diamond cubic Si (Fd-3m), Zn on Si's site next to interstitial C, charge -1, spin 1/2, about C2v symmetry, nucleus: Si with 4 Si at 2.33 to 2.36 Å, 3.19 Å from the atom with the most spin, mean of 4 alike by DD-PBE0 on HSE06 geometries (remark: a lower, rearranged state exists) -> Voronoi spin population of the atom 0.030 electrons
4H-CSi (P6_3mc), N(i), 4H polytype, charge 0, spin 1/2, about Cs symmetry, nucleus: Si with 4 C at 1.85 to 1.89 Å, 4.4 Å from the atom with the most spin, mean of 2 alike by PBEsol on HSE06 geometries -> Voronoi spin population of the atom 0.009 electrons